DFT results

Calculations on ordered Mg₀.₄Zn₀.₂Cd₀.₄O (space group Cm) with r2SCAN yield an energy of mixing from Mg2Zn3O5 and Mg2Cd3O5 in the Imm2 structure of 4.142 meV/atom.